[ωB97M-V//ωB97X-D3(BJ)] gas-phase DI process e⁻ + Ti(NCO)4 → 2e⁻ + Ti(NCO)3⁺ + NCO (remark: not checked against measurements): thermochemical threshold E_th(0 K) = 12.33 eV
[B2GP-PLYP-D3(BJ)//ωB97X-D3(BJ)] reaction BH(NH3)(g) + e⁻ → B(NH3)(g) + H⁻(g) (remark: not checked against measurements; a ground state's spin is unsure): thermochemical threshold E_th(0 K) = 3.04 eV
[CCSD(T)//ωB97X-D3(BJ)] appearance of Mn⁺ from gas-phase MnH under electron impact (co-products: H + 2 e⁻) (remark: not checked against measurements; a ground state's spin is unsure): thermochemical threshold E_th(0 K) = 8.97 eV
[B2GP-PLYP-D3(BJ)//ωB97X-D3(BJ)] gas-phase negative ion formation via e⁻ + AlCl2(SH) → AlCl(SH)⁻ + Cl (remark: not checked against measurements): thermochemical threshold E_th(0 K) = 2.85 eV
[ωB97M-V//ωB97X-D3(BJ)] reaction Co(CO)(NO)(g) + e⁻ → Co(NO)⁻(g) + CO(g) (remark: not checked against measurements; unsure, as CCSD(T) disagrees; spin-contaminated): thermochemical threshold E_th(0 K) = 0.31 eV
[r²SCAN-D4//ωB97X-D3(BJ)] gas-phase dissociative ionization e⁻ + Rh(MeCp)(CO)2 → Rh(MeCp)(CO) + CO⁺ + 2 e⁻ (remark: not checked against measurements; a ground state's spin is unsure): thermochemical threshold E_th(0 K) = 16.40 eV
[r²SCAN-D4//ωB97X-D3(BJ)] gas-phase dissociative ionization e⁻ + ZnMe(OAc) → ZnMe + OAc⁺ (rearranged) + 2 e⁻ (remark: not checked against measurements): thermochemical threshold E_th(0 K) = 12.21 eV
[CCSD(T)//ωB97X-D3(BJ)] H⁺ + As + 2e⁻ channel in the electron ionization of gas-phase AsH (remark: not checked against measurements): thermochemical threshold E_th(0 K) = 16.29 eV